Computed values

hexagonal GaTe; PBE+D3; electronic DOS in a window of about ±0.2 eV centered on the Fermi energy: 0.016 states/eV per atom